Relaxed structures from a DFT study of S on Te's site at the Cd core of the 30° Shockley partial in CdTe (F-43m)

They can include metastable forms and reference structures, such as a clean host or a free molecule. Learned potentials proposed many of the starting structures, and made any amorphous part.

The defect in the dipole's cell (Cd288STe287), relaxed in r2SCAN:
576
Lattice="24.8616 -22.7179 1.0841 23.4425 22.7179 -1.3517 0 0 18.5481" pbc="T T T"
Cd 33.18 11.863 -0.663
Cd 17.085 11.758 -0.555
Te 17.118 14.623 -0.552
Cd 22.494 7.998 -0.45
Cd 30.568 8.019 -0.504
Te 22.481 10.844 -0.49
Te 30.531 10.85 -0.541
Cd 25.158 11.796 -0.49
Te 25.174 14.636 -0.465
Cd 19.812 15.554 -0.474
Cd 27.854 15.603 -0.508
Te 27.902 7.078 -0.445
Te 19.874 18.407 -0.391
Te 27.896 18.437 -0.421
Cd 22.572 19.37 -0.372
Cd 28.015 4.249 -0.326
Te 30.881 -0.507 -0.132
Cd 17.451 0.376 -0.056
Cd 25.525 0.473 -0.141
Cd 33.491 0.524 -0.136
Te 20.363 -4.249 0.127
Cd 23.022 -3.309 0.06
Cd 31.1 -3.344 0.102
Te 36.601 -4.179 0.218
Te 17.77 -8.037 0.345
Cd 36.59 -7.071 0.327
Cd 15.046 -3.248 0.345
Cd 12.418 -7.081 0.616
Cd 39.318 -3.38 0.608
Te 9.74 -8.042 0.733
Te 12.401 -4.285 0.69
Cd 7.135 -3.285 0.849
Te 39.576 -0.5 0.911
Te 47.578 -0.502 0.856
Cd 44.934 0.468 0.919
Te 7.23 -0.452 0.965
Cd 4.594 0.498 1.087
Te 4.866 3.333 1.326
Cd 7.591 4.254 1.337
Cd 39.905 4.378 1.346
Te 7.652 7.109 1.441
Te 39.916 7.177 1.411
Cd 37.225 0.778 1.557
Te 13.12 3.182 1.616
Cd 10.37 7.982 1.553
Cd 34.532 8.125 1.637
Te 34.534 10.93 1.646
Cd 13.066 11.794 1.64
Te 37.193 3.526 1.695
Te 15.763 7.039 1.734
Cd 15.78 4.17 1.783
Te 31.924 7.047 1.814
Cd 18.443 7.975 1.819
Te 18.443 10.835 1.771
Te 26.508 10.86 1.828
Cd 21.126 11.774 1.827
Cd 29.18 11.821 1.77
Te 21.153 14.624 1.845
Te 29.184 14.651 1.805
Te 21.277 3.302 1.935
Te 23.865 7.078 1.876
Cd 26.534 8.025 1.866
Cd 23.839 15.578 1.857
Te 23.892 18.42 1.941
Cd 26.58 19.395 1.905
Cd 13.594 0.308 1.988
Te 29.386 3.298 2.007
Cd 23.943 4.239 1.968
Cd 32.055 4.218 2.073
Te 26.879 -0.489 2.187
Te 34.846 -0.433 2.234
Cd 21.514 0.474 2.173
Cd 29.52 0.471 2.17
Te 18.878 -0.485 2.258
Cd 24.391 -18.445 2.442
Te 24.39 -4.255 2.383
Te 32.496 -4.25 2.438
Cd 27.058 -3.323 2.373
Te 21.702 -19.421 2.517
Te 24.467 -15.608 2.529
Cd 27.156 -14.656 2.502
Te 27.177 -11.811 2.525
Cd 29.864 -10.88 2.541
Te 21.785 -8.029 2.542
Te 29.854 -8.028 2.495
Cd 24.456 -7.089 2.485
Cd 19.01 -3.309 2.452
Cd 35.169 -3.317 2.501
Cd 19.166 -14.62 2.624
Te 35.243 -11.864 2.621
Cd 21.82 -10.857 2.569
Cd 32.54 -7.115 2.551
Te 16.374 -4.29 2.629
Te 19.142 -11.804 2.668
Te 37.94 -8.044 2.654
Cd 16.422 -7.099 2.672
Cd 13.773 -10.858 2.85
Cd 40.64 -7.154 2.848
Te 13.756 -8.049 2.915
Te 40.691 -4.284 2.923
Cd 43.408 -3.368 3.014
Cd 11.124 -3.281 3.036
Cd 8.412 -7.081 3.059
Te 8.439 -4.263 3.148
Te 43.579 -0.517 3.225
Cd 40.968 0.513 3.237
Te 11.188 -0.476 3.33
Cd 8.578 0.533 3.266
Te 3.26 -0.479 3.398
Cd 0.613 0.478 3.45
Te 41.166 3.316 3.629
Te 8.946 3.345 3.663
Cd 38.549 8.078 3.742
Cd 11.718 4.178 3.865
Te 11.7 7.048 3.896
Te 35.864 7.14 3.938
Cd 35.639 4.339 3.994
Cd 14.397 7.956 4.049
Te 14.405 10.834 3.973
Cd 33.182 11.868 3.972
Te 17.218 3.284 4.146
Cd 30.559 8.051 4.102
Te 22.481 10.85 4.149
Te 30.526 10.874 4.085
Cd 17.09 11.764 4.087
Cd 25.159 11.801 4.149
Te 17.121 14.627 4.086
Cd 27.854 15.605 4.131
S 33.296 3.329 4.202
Cd 19.888 4.222 4.244
Te 19.82 7.07 4.152
Te 27.898 7.082 4.181
Cd 22.496 8.005 4.191
Te 25.174 14.64 4.174
Cd 19.815 15.556 4.166
Te 19.874 18.409 4.248
Te 27.896 18.439 4.214
Te 25.315 3.297 4.3
Cd 27.964 4.249 4.282
Cd 22.573 19.37 4.267
Te 14.907 -0.505 4.497
Te 22.878 -0.482 4.5
Te 30.915 -0.442 4.499
Cd 25.526 0.469 4.495
Cd 33.453 0.766 4.461
Cd 17.527 0.472 4.579
Cd 28.402 -18.444 4.734
Te 28.451 -4.232 4.701
Cd 23.025 -3.313 4.696
Cd 31.128 -3.293 4.739
Te 25.701 -19.405 4.756
Cd 20.413 -18.434 4.842
Te 28.486 -15.598 4.817
Cd 31.188 -14.672 4.848
Cd 25.836 -10.863 4.841
Te 25.819 -8.022 4.805
Cd 28.496 -7.081 4.804
Te 20.372 -4.266 4.769
Te 36.614 -4.193 4.836
Te 20.465 -15.607 4.933
Cd 23.148 -14.646 4.851
Te 23.155 -11.812 4.883
Te 31.213 -11.816 4.861
Cd 33.913 -10.914 4.94
Te 33.915 -8.041 4.875
Cd 20.429 -7.092 4.864
Cd 15.029 -3.284 4.946
Cd 17.786 -10.876 4.995
Te 17.767 -8.058 4.985
Cd 36.594 -7.084 4.956
Te 15.107 -11.823 5.154
Cd 39.327 -3.382 5.245
Cd 12.421 -7.09 5.25
Te 12.397 -4.285 5.349
Te 9.739 -8.036 5.37
Cd 7.137 -3.29 5.478
Te 47.575 -0.502 5.494
Te 7.245 -0.455 5.59
Te 39.585 -0.504 5.555
Cd 44.931 0.468 5.554
Cd 4.607 0.499 5.722
Cd 12.498 0.303 5.829
Cd 39.89 4.373 5.94
Te 4.876 3.333 5.963
Cd 7.607 4.248 5.995
Te 39.913 7.173 6.044
Te 7.657 7.104 6.086
Cd 37.218 0.747 6.197
Te 13.036 3.171 6.184
Te 37.181 3.505 6.24
Cd 10.38 7.961 6.236
Cd 32.045 4.213 6.316
Cd 34.538 8.127 6.257
Te 34.535 10.932 6.279
Cd 13.062 11.797 6.278
Cd 15.748 4.075 6.442
Te 15.739 6.975 6.376
Te 31.928 7.045 6.386
Te 18.434 10.815 6.41
Cd 29.181 11.818 6.411
Te 29.18 14.647 6.444
Te 23.869 7.079 6.513
Cd 18.411 7.949 6.461
Cd 26.538 8.026 6.495
Te 26.508 10.86 6.465
Cd 21.116 11.763 6.467
Te 21.15 14.616 6.484
Cd 23.835 15.574 6.497
Cd 26.582 19.393 6.544
Te 21.284 3.301 6.579
Te 29.38 3.299 6.573
Cd 23.948 4.24 6.612
Te 23.892 18.418 6.579
Te 26.881 -0.487 6.825
Te 34.815 -0.458 6.761
Cd 21.525 0.47 6.806
Cd 29.522 0.475 6.806
Te 18.888 -0.479 6.889
Te 24.391 -4.253 7.021
Cd 27.059 -3.321 7.009
Cd 24.386 -18.446 7.079
Cd 27.153 -14.655 7.135
Te 29.852 -8.028 7.127
Cd 24.456 -7.088 7.121
Te 32.493 -4.253 7.071
Cd 18.996 -3.307 7.071
Cd 35.169 -3.33 7.101
Te 21.697 -19.422 7.152
Te 24.465 -15.609 7.163
Te 27.174 -11.811 7.159
Cd 21.82 -10.857 7.205
Cd 29.861 -10.88 7.172
Te 21.785 -8.029 7.182
Cd 32.538 -7.117 7.178
Cd 19.162 -14.623 7.258
Te 35.245 -11.877 7.27
Te 19.142 -11.806 7.305
Te 37.94 -8.044 7.289
Cd 16.423 -7.083 7.3
Te 16.361 -4.278 7.258
Cd 13.775 -10.855 7.482
Cd 40.64 -7.155 7.486
Te 13.759 -8.046 7.551
Te 40.693 -4.287 7.562
Cd 8.408 -7.083 7.699
Cd 43.408 -3.367 7.653
Cd 11.084 -3.222 7.666
Te 8.424 -4.267 7.787
Te 43.583 -0.516 7.864
Cd 8.643 0.426 7.905
Cd 40.975 0.519 7.878
Te 3.265 -0.481 8.029
Cd 0.617 0.477 8.084
Te 11.233 -0.49 8.156
Te 41.141 3.325 8.245
Te 8.929 3.282 8.312
Cd 38.585 8.119 8.379
Cd 11.703 4.035 8.524
Te 11.709 6.954 8.549
Cd 35.85 4.412 8.609
Te 35.902 7.208 8.57
Te 14.399 10.823 8.605
Cd 33.181 11.862 8.607
Cd 14.379 7.944 8.673
Cd 30.572 8.01 8.714
Te 30.534 10.844 8.71
Cd 17.085 11.757 8.722
Te 17.118 14.622 8.723
Te 17.207 3.233 8.792
Te 33.278 3.313 8.764
Te 19.817 7.058 8.785
Te 27.903 7.079 8.81
Cd 22.494 7.998 8.826
Te 22.48 10.844 8.787
Cd 25.158 11.796 8.786
Te 25.173 14.636 8.812
Cd 19.812 15.553 8.802
Cd 27.854 15.603 8.77
Te 25.343 3.301 8.929
Cd 19.861 4.206 8.874
Cd 28.005 4.25 8.89
Te 19.874 18.406 8.884
Te 27.895 18.437 8.855
Cd 22.571 19.37 8.904
Te 14.868 -0.557 8.965
Te 22.878 -0.477 9.142
Te 30.884 -0.507 9.135
Cd 25.527 0.472 9.134
Cd 33.499 0.515 9.119
Cd 17.452 0.375 9.218
Te 28.425 -4.265 9.338
Cd 23.022 -3.309 9.331
Te 25.7 -19.405 9.39
Cd 28.401 -18.446 9.365
Te 25.809 -8.035 9.442
Cd 28.487 -7.109 9.442
Te 20.363 -4.249 9.399
Cd 31.1 -3.344 9.38
Cd 20.394 -18.439 9.472
Te 28.481 -15.6 9.451
Cd 23.145 -14.653 9.487
Cd 31.179 -14.667 9.48
Te 23.151 -11.819 9.519
Te 31.209 -11.812 9.495
Cd 25.831 -10.875 9.478
Te 33.912 -8.031 9.508
Cd 20.432 -7.074 9.501
Te 36.609 -4.187 9.458
Te 20.461 -15.611 9.567
Cd 17.803 -10.852 9.63
Cd 33.907 -10.899 9.569
Te 17.77 -8.036 9.618
Cd 36.593 -7.077 9.588
Cd 15.046 -3.249 9.618
Te 15.124 -11.789 9.791
Cd 12.419 -7.081 9.886
Cd 39.321 -3.382 9.879
Te 9.74 -8.043 10.004
Te 12.401 -4.286 9.963
Cd 7.134 -3.285 10.123
Te 47.579 -0.501 10.129
Te 7.229 -0.452 10.24
Te 39.589 -0.505 10.189
Cd 44.935 0.469 10.192
Cd 4.594 0.497 10.362
Te 4.864 3.332 10.601
Cd 7.589 4.253 10.611
Cd 39.941 4.379 10.6
Te 7.651 7.108 10.714
Te 39.927 7.179 10.683
Cd 37.23 0.76 10.841
Cd 10.369 7.981 10.827
Te 13.122 3.182 10.891
Te 37.24 3.514 10.917
Cd 34.547 8.129 10.901
Te 34.538 10.937 10.918
Cd 13.064 11.794 10.912
Te 15.764 7.04 11.01
Te 18.443 10.835 11.048
Cd 29.19 11.807 11.034
Cd 15.783 4.17 11.06
Cd 31.95 4.28 11.107
Te 23.873 7.075 11.148
Te 31.914 7.1 11.053
Cd 18.445 7.975 11.096
Cd 26.543 8.019 11.131
Te 26.514 10.855 11.1
Cd 21.127 11.772 11.104
Te 21.152 14.623 11.121
Te 29.188 14.64 11.076
Cd 23.838 15.577 11.135
Te 21.286 3.304 11.208
Te 29.325 3.286 11.235
Cd 23.956 4.235 11.236
Te 23.891 18.419 11.217
Cd 26.58 19.394 11.182
Cd 13.595 0.309 11.261
Cd 21.517 0.475 11.446
Cd 29.528 0.46 11.439
Te 18.88 -0.483 11.531
Te 26.881 -0.493 11.461
Te 34.863 -0.499 11.46
Cd 27.052 -3.327 11.646
Cd 24.382 -18.448 11.713
Te 24.384 -4.257 11.656
Te 32.495 -4.267 11.71
Cd 19.013 -3.307 11.725
Te 21.691 -19.419 11.781
Te 24.464 -15.611 11.8
Cd 27.153 -14.661 11.774
Te 27.173 -11.817 11.796
Cd 21.823 -10.856 11.842
Cd 29.861 -10.889 11.813
Te 21.785 -8.029 11.816
Te 29.85 -8.038 11.767
Cd 24.456 -7.091 11.757
Cd 32.537 -7.13 11.822
Cd 35.182 -3.369 11.752
Cd 19.173 -14.617 11.896
Te 35.242 -11.865 11.893
Te 19.146 -11.8 11.94
Te 37.937 -8.044 11.922
Cd 16.425 -7.095 11.945
Te 16.376 -4.286 11.902
Cd 13.776 -10.851 12.122
Cd 40.637 -7.156 12.122
Te 13.758 -8.042 12.188
Te 40.69 -4.287 12.196
Cd 8.413 -7.083 12.331
Cd 43.407 -3.368 12.289
Cd 11.124 -3.282 12.309
Te 8.44 -4.264 12.422
Te 43.587 -0.519 12.501
Cd 8.578 0.532 12.54
Cd 40.978 0.515 12.514
Te 11.189 -0.476 12.602
Te 3.259 -0.48 12.673
Cd 0.612 0.478 12.725
Te 8.947 3.344 12.937
Te 41.171 3.319 12.903
Cd 38.591 8.12 13.016
Cd 11.718 4.179 13.139
Te 11.699 7.05 13.17
Te 35.906 7.212 13.213
Te 14.401 10.839 13.248
Cd 33.186 11.869 13.246
Cd 35.847 4.419 13.253
Cd 14.396 7.96 13.322
Te 17.226 3.286 13.421
Te 19.826 7.07 13.427
Cd 30.558 8.045 13.379
Te 22.487 10.846 13.424
Te 30.53 10.871 13.358
Cd 17.088 11.765 13.361
Cd 25.167 11.794 13.422
Te 17.117 14.628 13.361
Te 25.177 14.634 13.447
Cd 19.812 15.556 13.44
Cd 27.86 15.596 13.404
Te 33.277 3.324 13.471
Cd 19.899 4.221 13.52
Te 27.901 7.079 13.455
Cd 22.505 8.001 13.465
Te 19.871 18.408 13.524
Te 27.898 18.432 13.487
Cd 22.57 19.37 13.542
Te 25.322 3.296 13.574
Cd 27.976 4.25 13.553
Te 14.908 -0.502 13.771
Te 22.88 -0.48 13.774
Te 30.878 -0.512 13.776
Cd 25.529 0.467 13.769
Cd 33.484 0.521 13.769
Cd 17.529 0.474 13.853
Te 25.695 -19.405 14.028
Cd 28.397 -18.447 14.007
Te 20.373 -4.26 14.043
Te 28.423 -4.266 13.975
Cd 31.1 -3.35 14.014
Cd 23.027 -3.31 13.97
Cd 20.418 -18.436 14.117
Te 28.484 -15.601 14.09
Cd 23.149 -14.65 14.125
Cd 31.186 -14.676 14.122
Te 31.21 -11.821 14.135
Cd 25.833 -10.874 14.115
Te 25.807 -8.035 14.079
Te 33.913 -8.048 14.149
Cd 20.436 -7.084 14.139
Cd 28.485 -7.109 14.078
Te 36.614 -4.206 14.11
Te 20.467 -15.608 14.207
Te 23.152 -11.817 14.157
Cd 33.911 -10.921 14.214
Cd 36.593 -7.094 14.23
Cd 15.031 -3.281 14.22
Cd 17.805 -10.858 14.269
Te 17.774 -8.043 14.26
Te 15.125 -11.789 14.429
Cd 12.422 -7.087 14.524
Cd 39.324 -3.385 14.517
Te 9.741 -8.035 14.644
Te 12.399 -4.282 14.623
Cd 7.138 -3.291 14.752
Te 39.587 -0.506 14.824
Te 47.576 -0.502 14.77
Cd 44.932 0.468 14.832
Te 7.244 -0.456 14.863
Cd 4.607 0.499 14.996
Cd 12.498 0.303 15.102
Te 4.874 3.333 15.236
Cd 39.944 4.378 15.242
Cd 7.605 4.248 15.269
Te 39.928 7.179 15.321
Te 7.656 7.104 15.361
Cd 37.229 0.759 15.481
Te 13.037 3.172 15.457
Cd 10.379 7.962 15.511
Cd 34.545 8.13 15.543
Te 37.242 3.513 15.56
Te 15.74 6.977 15.648
Te 34.537 10.938 15.556
Cd 13.059 11.802 15.556
Cd 15.75 4.077 15.714
Te 31.912 7.104 15.702
Cd 18.412 7.95 15.733
Te 18.435 10.815 15.683
Te 26.514 10.854 15.742
Cd 21.118 11.762 15.738
Cd 29.189 11.808 15.691
Te 29.184 14.639 15.719
Cd 31.951 4.285 15.819
Te 23.877 7.075 15.79
Cd 26.547 8.019 15.777
Te 21.15 14.615 15.756
Cd 23.836 15.573 15.768
Cd 26.584 19.391 15.815
Te 21.297 3.303 15.857
Te 29.326 3.286 15.885
Cd 23.966 4.236 15.894
Te 23.894 18.416 15.852
Te 26.878 -0.493 16.101
Te 34.862 -0.499 16.104
Cd 21.526 0.472 16.08
Cd 29.526 0.46 16.082
Te 18.889 -0.476 16.164
Te 24.385 -4.256 16.297
Te 32.494 -4.265 16.347
Cd 18.998 -3.304 16.346
Cd 27.053 -3.326 16.284
Te 21.695 -19.421 16.432
Cd 24.384 -18.447 16.355
Te 24.464 -15.61 16.439
Cd 27.153 -14.659 16.41
Te 27.173 -11.816 16.434
Cd 29.86 -10.887 16.448
Te 29.85 -8.037 16.403
Cd 24.456 -7.09 16.397
Cd 35.181 -3.367 16.394
Cd 19.174 -14.618 16.536
Te 35.244 -11.877 16.546
Cd 21.825 -10.855 16.481
Te 21.785 -8.028 16.458
Cd 32.536 -7.127 16.454
Te 16.363 -4.274 16.533
Te 19.148 -11.801 16.58
Te 37.934 -8.038 16.572
Cd 16.424 -7.079 16.576
Cd 13.776 -10.846 16.76
Te 13.76 -8.039 16.827
Cd 40.636 -7.154 16.761
Te 40.687 -4.285 16.838
Cd 43.404 -3.367 16.927
Cd 11.084 -3.222 16.94
Cd 8.409 -7.085 16.974
Te 8.424 -4.269 17.061
Te 43.58 -0.517 17.14
Cd 40.972 0.52 17.149
Cd 8.642 0.426 17.178
Te 3.265 -0.482 17.303
Te 11.233 -0.489 17.428
Cd 0.618 0.477 17.36
Te 8.929 3.282 17.585
Te 41.154 3.321 17.558
Cd 38.584 8.119 17.65
Cd 11.703 4.035 17.796
Te 11.709 6.954 17.822
Cd 35.855 4.413 17.897
Te 35.901 7.209 17.854
Cd 14.379 7.945 17.945
Te 14.399 10.824 17.879
Te 17.207 3.233 18.064
Cd 19.861 4.206 18.146
Te 19.817 7.059 18.057
Te 14.867 -0.556 18.239
Te 25.35 3.303 18.226
Te 33.283 3.33 18.18
Te 22.877 -0.477 18.417
Cd 28.402 -18.445 18.64
Te 28.426 -4.265 18.612
Te 25.702 -19.406 18.665
Te 28.482 -15.599 18.727
Te 25.81 -8.035 18.717
Cd 28.488 -7.109 18.716
Cd 20.404 -18.438 18.761
Te 20.464 -15.611 18.847
Cd 23.148 -14.652 18.764
Cd 31.179 -14.666 18.756
Te 23.153 -11.818 18.796
Te 31.21 -11.811 18.772
Cd 25.833 -10.874 18.754
Cd 33.907 -10.897 18.846
Te 33.91 -8.029 18.787
Cd 20.432 -7.074 18.776
Cd 17.804 -10.852 18.904
Te 15.125 -11.789 19.065
